PBEsol gives Ge at the Mo/TiN coincidence phase boundary, (110) plane of Mo against the N-terminated (111) plane of TiN (0.98 nm² of interface per solute atom, surface cell ratio 14:13, relative rotation 0.8°, residual TiN strain 0.2% / -2.7%) (remark: not checked against measurements; an idealized interface, with no sites tried inside the TiN) a segregation energy from a substitutional site in bulk Mo (negative if bound) (most stable site) of -0.30 eV.
RPBE predicts that Re solute at the CSL-matched Mo(110)‖Ti(0001) interface (solute coverage 1 atom per 1.05 nm², 15:14 coincidence cell, 0.4° rotation, Ti strained 1.4% and -0.6%) (remark: not checked against measurements; an idealized interface, with no sites tried inside the Ti; the partner has distorted; a lower, rearranged form isn't counted; may depend strongly on the coverage) has a segregation energy from a substitutional site in bulk Mo (negative if bound) (most stable site) of -1.25 eV.
r2SCAN predicts that Be impurity at the Σ9 (114)[1-10] symmetric tilt grain boundary in body-centered cubic Mo (on the Mo site under the strongest compression, 1 solute/0.84 nm²) (remark: this method missed its lab check) has a segregation energy from a substitutional site in bulk Mo (negative if bound) of -1.23 eV.